PBE0-D3(BJ) on r2SCAN+rVV10 geometries gives one He atom in amorphous SiO_x (x = 1.75) in a supercell of composition Si$_{40}$O$_{70}$ (remark: not checked against measurements; the glass is a bond-switching model) a barrier to permeation (highest point of the easiest path through the glass, relative to the free gas, median over 5 cells) of 0.22 eV. HISS gives the B-vacancy pair (B$_\text{Al}$–v$_\text{N}$) in wurtzite AlN (spin-polarized, total moment 1 μB at charge state -2 and 0 μB at charge state -3, not the lowest-energy structure but a metastable one at charge state -2) (remark: it has rearranged away from the named sites; one charge is never the lowest (negative U); the same atoms are lower as another defect; such barriers missed their lab check, and real ones can be far lower) a classical capture barrier from the configuration-coordinate curves (electron capture at charge -2) of 0.00 eV and a Marcus capture barrier (electron capture at charge -2) of 0.00 eV. optB88-vdW//rev-vdW-DF2 predicts that Hf(HN(CH3)2)(N(CH3)2)3N adsorbed on Hf/N-terminated HfN(100) (remark: the same calculation in rev-vdW-DF2 missed its lab check) has a formation energy (against Hf(s), CH4(g), NH3(g) and H2(g)) of 0.53 eV. RPBE//rev-vdW-DF2 predicts that the reaction Co(iPr-amd)2(g) + CH3CH2OH(g) → Co(s) + 2 HiPr-amd(g) + CH3CHO(g) (HiPr-amd: N,N'-diisopropylacetamidine, iPr-amd: N,N'-diisopropylacetamidinate) (remark: this method missed its lab check, putting depositions too far uphill) has an electronic reaction energy of -1.17 eV, a reaction free energy with each gas at 1 bar (200 °C) of -2.22 eV, a reaction free energy with each gas at 1 bar (300 °C) of -2.42 eV and a reaction free energy with each gas at 1 bar (400 °C) of -2.62 eV. HSE06 on r2SCAN geometries predicts that a Zn atom (bonded to 4 O; 3.68 Å from the defect) at an O vacancy (charge 0; the missing O was bonded to 4 In; nearest metals In at 1.7 Å, In at 2.4 Å, In at 2.5 Å, In at 2.8 Å and Zn at 3.7 Å) in amorphous In-Zn-O with In:Zn = 2:1 (remark: such values missed their lab check; a learned potential made the glass; includes a lasting rearrangement of the glass; the sign means little, as η is near 1) has a quadrupole coupling C_Q of ⁶⁷Zn of -15.8 MHz. DD-PBE0 on HSE06 geometries gives Ru replacing Zr (Ru$_\text{Zr}$) in monoclinic ZrO$_{2}$ (charge +1, spin 3/2, about C1 symmetry, nucleus: Ru with 6 O at 1.87 to 2.06 Å, part of the defect and with the most spin) (remark: transition-metal guests' couplings missed their lab check; the orbital term is left out, and may be large) an isotropic ¹⁰¹Ru hyperfine coupling a of 67.6 MHz and an axial ¹⁰¹Ru hyperfine coupling b (A∥ = a + 2b) of -2.10 MHz. HSE06 ΔSCF on r2SCAN geometries gives an O atom (neighbours Ga at 1.81 Å (which has 4 O), Ga at 1.97 Å (6 O), In at 2.16 Å (6 O)) in amorphous multicomponent oxide with In, Ga and Zn cations in a mole ratio of 2:3:1 (sample 4, generated by quenching, no defect introduced) (remark: not checked against measurements; a learned potential made the glass) a core-level O 1s binding-energy shift (relative to its element's mean in the defect-free film) of -0.50 eV. r2SCAN predicts that non-polar orthorhombic (Pbcn) Hf0.5Zr0.5O2 with Se on 1.56% of the anion sites (σ = 0, single SQS configuration, Hf$_{16}$Zr$_{16}$O$_{63}$Se) (remark: not checked against measurements) has an energy relative to the polar Pca21 phase of 21.0 meV per formula unit. RPBE on rescaled r2SCAN geometries predicts that a free-standing 0.68 nm thick (112) film of NbAs in I41md (6 atomic layers, unlike faces with the top one Nb-terminated, with 3.2 Cl atoms/nm² adsorbed in an ordered layer on the top face) (remark: this method missed its lab check on elements' work functions) has a work function (mean of the top and bottom faces) of 4.43 eV. ωB97M-V/SMD//B3LYP-D4 with 12 explicit outer waters and a learned potential's vibrations gives the aqueous conversion of [Ca(C2H4NO2)(OH)(H2O)5] (capped trigonal prismatic, singlet, ligand bound by 1 carboxyl O) to [Ca(C2H4NO2)(OH)(H2O)4] (capped trigonal prismatic, singlet, ligand bound by 1 amine N and 1 carboxyl O) (balanced by liquid water; ligand, in any protonation state: glycinate) (remark: not checked against measurements; unsure by about 10 kJ/mol) a standard Gibbs energy change at 25 °C of 38.0 kJ/mol. LAK on r2SCAN geometries gives a Ga atom (bonded to 4 O; 3.64 Å from the defect) at an O vacancy holding one H (charge -1; as H on metal; the missing O was bonded to 2 In and 1 Ga; nearest metals Ga at 1.6 Å, In at 2.4 Å, In at 2.5 Å, Ga at 3.2 Å and Ga at 3.4 Å) in amorphous In-Ga oxide (In:Ga = 1:2) (remark: such values missed their lab check; a learned potential made the glass; metals trap two of the electrons, and in HSE06 such forms are almost never as stable as charge +1; includes a lasting rearrangement of the glass; the sign means little, as η is near 1) a quadrupole coupling C_Q of ⁷¹Ga of 13.3 MHz. transition-state theory on HSE06-D3(BJ)//r2SCAN+rVV10 with a CCSD(T) cluster correction predicts that the etch step (*N)2(*NH)Si(OCH3) + HF(g) → (*N)2(*NH)SiF + CH3OH(g) (HF replacing OCH3) on β-Si3N4(0001) with 6.0 NH2 and 6.0 NH per nm² (1.50 nm² cell) (remark: r2SCAN+rVV10 missed its lab check on barriers) has a log10 of the rate constant of crossing the barrier in s⁻¹ (from the adsorbed state, 25 °C) of -26.9, a log10 of the rate constant of crossing the barrier in s⁻¹ (from the adsorbed state, 250 °C) of -10.2 and a log10 of the rate constant of crossing the barrier in s⁻¹ (from the adsorbed state, 600 °C) of -1.4.